Computed values

| Formula | Space group | System | Theory | Remark | Result | lab value |
|---|---|---|---|---|---|---|
| AuLaSb | P6$_{3}$/mmc | - | HSE | doubtful: it includes the strain energy of another functional's geometry | E$_{form}$ -1.13 eV per atom | - |
| Ca2FeRh3 | R-3m | - | GGA-PBEsol | not the ground state | net magnetization 0.00 μB/atom | - |
| YSc2Al2N5 | R3m | - | SevenNet-0 (machine-learned potential) | - | isotropic shear modulus μ (Hill approximation) 76.34 GPa; VRH Young's modulus 205.8 GPa; elastic modulus C$_{11}$ 322.4 GPa; elastic modulus C$_{12}$ 193.0 GPa; elastic modulus C$_{13}$ 140.7 GPa; elastic modulus C$_{33}$ 446.8 GPa | - |
| C11b Cr2Al | I4/mmm | at 6 GPa | r²SCAN | - | unit-cell edge length a 2.905 Å; lattice parameter c 8.537 Å; ρ 6.039 g/cm^3; average nearest-neighbor distance 2.422 Å; shortest center-to-vertex distance in the Cr coordination polyhedron 2.340 Å; distance from Cr to its farthest first-shell neighbor 2.340 Å | Cr2Al (I4/mmm) at ambient pressure: density 5.633 g/cm³ (X-ray); Cr2Al (MoSi2 type, I4/mmm) at ambient pressure: a = 3.001, c = 8.637 Å |
| RbSe$_{2}$Ti | C2/c | - | r²SCAN | - | largest single-site spin moment (m$_{max}$) 0.877 Bohr magnetons | - |
| Fe$_{2}$MnNi$_{5}$ | I4/mmm | -3% (001) biaxial strain | PBEsol+DMFT | - | largest long-lived d-shell local moment in the paramagnetic state 3.263 Bohr magnetons; instantaneous d-shell moment (maximum over sites) 3.481 Bohr magnetons | - |
| YCuSTe | P21/c | - | GGA-PBEsol | - | E$_{form}$ -1.22 eV per atom | - |
| Al$_{3}$As$_{3}$InN | Pmm2 | - | r²SCAN | - | S-wave velocity of the polycrystalline material 3.167 km/s; Debye temperature from elastic constants 387.1 K | - |